DFT results

an optimally tuned hybrid (PBE-based) run on CaO2 (P212121) finished: calculated difference between the minimum direct gap and the fundamental gap with the optimally tuned hybrid functional = 0.05 eV, tuned fraction of short-range exact exchange = 37.9 %, Wannier spread Ω of the orbital used for tuning = 1.71 Å²
an optimally tuned hybrid (PBE-based, with a spin-orbit correction) run on AlTaP2N6 (C2/c) finished: calculated difference between the minimum direct gap and the fundamental gap with the optimally tuned hybrid functional = 0.00 eV